crystal & space group & case & method & remark & result \\
\hline
tetragonal La$_{2}$RuIrP$_{2}$O$_{2}$ & P-4m2, No. 115 & neutral O vacancy (VO) (site 2 of 2), 32-atom supercell & r2SCAN & - & electronic density of states near the Fermi level (within about 0.4 eV) 0.255 states/eV per atom \\
orthorhombic Ti$_{3}$Fe & Cmcm, No. 63 & neutral Ti vacancy (VTi) (14-fold site), 24-atom supercell & r2SCAN+rVV10 & - & electronic density of states near the Fermi level (within about 0.4 eV) 1.172 states/eV per atom \\
Zr5Sb3Se & P63/mcm & - & r2SCAN+SOC & - & electronic density of states near the Fermi level (within about 0.4 eV) 0.557 states/eV per atom \\
tetragonal La$_{2}$Au$_{3}$AgSi$_{4}$ & P-4m2, No. 115 & - & SG4 & - & electronic density of states near the Fermi level (within about 0.4 eV) 0.327 states/eV per atom \\
tetragonal SrAgSi & I-4m2, No. 119 & substitutional Au on the Ag site (AuAg), 1 of 10 replaced & TM & - & electronic density of states near the Fermi level (within about 0.4 eV) 0.545 states/eV per atom \\
Hf3GeCN & P-3m1 & Si substituting for Ge, 1 in 6 & r2SCAN+D3(BJ) & - & electronic density of states near the Fermi level (within about 0.4 eV) 0.284 states/eV per atom \\
NiAs-type PtSn & - & substitutional Zr on the Sn site (ZrSn), 1 of 16 replaced & PBEsol & - & electronic density of states near the Fermi level (within about 0.4 eV) 0.362 states/eV per atom \\
cubic TiMoMn$_{4}$ & F-43m, No. 216 & - & AM05 & - & electronic density of states near the Fermi level (within about 0.4 eV) 1.447 states/eV per atom \\
trigonal aluminum & P31m, No. 157 & neutral vacancy (VAl) (site 3 of 4), 54-atom supercell & HSEsol & - & electronic density of states near the Fermi level (within about 0.4 eV) 0.398 states/eV per atom \\
monoclinic GaB$_{3}$N$_{2}$P$_{2}$ & Cm, No. 8 & substitutional In on the Ga site (InGa) (3-fold site), 1 of 4 replaced & BEEF-vdW & - & electronic density of states near the Fermi level (within about 0.4 eV) 0.102 states/eV per atom \\
trigonal BaPtBiO$_{6}$ & P312, No. 149 & neutral Bi self-interstitial (Bi$_{i}$), 27-atom supercell & r2SCAN & - & electronic density of states near the Fermi level (within about 0.4 eV) 0.002 states/eV per atom \\
tetragonal HfZr$_{5}$Ru$_{4}$ & P4/mmm, No. 123 & - & optB88-vdW & - & electronic density of states near the Fermi level (within about 0.4 eV) 0.624 states/eV per atom \\
Ti2Fe2RhPtAl2 & P-4m2 & - & PBEsol & - & electronic density of states near the Fermi level (within about 0.4 eV) 0.541 states/eV per atom; near-E$_{F}$ spin polarization 38.65 %; max. atomic spin moment m$_{s}$ 0.739 μB \\
orthorhombic Sc$_{3}$InO$_{2}$ & Pmmn, No. 59 & substitutional Cd on the In site (CdIn), 1 of 4 replaced & HSE06 & - & electronic density of states near the Fermi level (within about 0.4 eV) 0.209 states/eV per atom \\
tetragonal Pd$_{12}$In$_{3}$Sb & P4/mmm, No. 123 & neutral In vacancy (VIn) (site 2 of 2), 32-atom supercell & HSE06 & - & electronic density of states near the Fermi level (within about 0.4 eV) 0.510 states/eV per atom \\
orthorhombic Hf$_{4}$InC$_{2}$Te & Amm2, No. 38 & - & r2SCAN & - & electronic density of states near the Fermi level (within about 0.4 eV) 0.227 states/eV per atom \\
L12-ordered Au$_{3}$Cu & - & substitutional Y on the Au site (YAu), 1 of 24 replaced & HSE06 & - & electronic density of states near the Fermi level (within about 0.4 eV) 0.265 states/eV per atom \\
hexagonal Nb$_{2}$BGe & P6$_{3}$/mmc, No. 194 & substitutional Ga on the Ge site (GaGe), 1 of 8 replaced & WC & - & electronic density of states near the Fermi level (within about 0.4 eV) 0.450 states/eV per atom \\
CaTi2O4 & Cmcm & - & AM05 & - & electronic density of states near the Fermi level (within about 0.4 eV) 0.429 states/eV per atom \\
Ca2Rh3P & R-3m & - & r2SCAN & - & electronic density of states near the Fermi level (within about 0.4 eV) 0.460 states/eV per atom \\
monoclinic Pd$_{2}$AsTe & P2$_{1}$/c, No. 14 & - & r2SCAN+D3(BJ) & - & electronic density of states near the Fermi level (within about 0.4 eV) 0.451 states/eV per atom \\
CsCl-type ruthenium monosilicide & Pm-3m, No. 221 & - & optB88-vdW & - & electronic density of states near the Fermi level (within about 0.4 eV) 0.161 states/eV per atom \\
trigonal Ta$_{2}$W$_{2}$S$_{7}$Te & P3m1, No. 156 & - & LDA & - & electronic density of states near the Fermi level (within about 0.4 eV) 0.364 states/eV per atom \\
CaF2-type nickel disilicide & - & substitutional Pt on the Si site (PtSi), 1 of 32 replaced & r2SCAN & doubtful & electronic density of states near the Fermi level (within about 0.4 eV) 0.244 states/eV per atom \\
tetragonal Ti$_{2}$Ge & I4/mcm, No. 140 & substitutional Al on the Ge site (AlGe), 1 of 8 replaced & LDA & - & electronic density of states near the Fermi level (within about 0.4 eV) 0.794 states/eV per atom \\
Mo6PtAl & P-4m2 & - & r2SCAN+SOC & - & electronic density of states near the Fermi level (within about 0.4 eV) 0.720 states/eV per atom \\
hcp iron & P6$_{3}$/mmc, No. 194 & Sn substitutional (SnFe), 1 of 36 replaced & PBEsol & doubtful: it relaxed to a cell whose proportions differ from the given one's by over 8% & electronic density of states near the Fermi level (within about 0.4 eV) 1.207 states/eV per atom; near-E$_{F}$ spin polarization 1.53 %; net spin magnetic moment per cell 4.006 μB; max. atomic spin moment m$_{s}$ 1.159 μB \\
tetragonal La$_{2}$MnPt$_{3}$As$_{4}$ & P-4m2, No. 115 & neutral La vacancy (VLa), 30-atom supercell & HSE06 & not the ground state & electronic density of states near the Fermi level (within about 0.4 eV) 0.233 states/eV per atom; near-E$_{F}$ spin polarization 1.10 %; net spin magnetic moment per cell 13.02 μB; max. atomic spin moment m$_{s}$ 4.241 μB \\
rhombohedral CrNbCN & R3m, No. 160 & neutral Cr antisite on the Nb site (CrNb), 28-atom supercell & r2SCAN & - & electronic density of states near the Fermi level (within about 0.4 eV) 0.223 states/eV per atom; near-E$_{F}$ spin polarization -37.15 %; net spin magnetic moment per cell 19.08 μB; max. atomic spin moment m$_{s}$ 2.476 μB \\
tetragonal WPt$_{8}$ & I4/mmm, No. 139 & - & GAM & - & electronic density of states near the Fermi level (within about 0.4 eV) 0.864 states/eV per atom \\
orthorhombic La$_{2}$Pd$_{3}$AgGe$_{4}$ & C222, No. 21 & substitutional Ga on the Ge site (GaGe) (site 1 of 3), 1 of 12 replaced & r2SCAN & - & electronic density of states near the Fermi level (within about 0.4 eV) 0.457 states/eV per atom \\
cubic ReAl$_{12}$ & Im-3, No. 204 & substitutional In on the Al site (InAl), 4.17% In substitution & HSE06 & - & electronic density of states near the Fermi level (within about 0.4 eV) 0.222 states/eV per atom \\